Task: estimate the PET-OMAD-S (machine-learned potential) result for rhombohedral ordered W₀.₅Mo₀.₅B₂ (R3̄m, #166).
Answer: G_VRH 210.1 GPa, Young's modulus (Voigt–Reuss–Hill average) 510.6 GPa, elastic stiffness coefficient c11 547.7 GPa, elastic stiffness coefficient c12 132.0 GPa, elastic stiffness coefficient c13 177.6 GPa and elastic stiffness coefficient c33 630.4 GPa